r2SCAN+rVV10 predicts that RbBH4 (space group Fm-3m) has a ρ of 1.99 g/cm^3, an energy relative to competing phases of 79 meV per atom and a crystal binding energy relative to isolated atoms of 3.13 eV per atom. When RbBH4 (fcc, Fm-3m) is measured, the density is 1.919 g/cm³.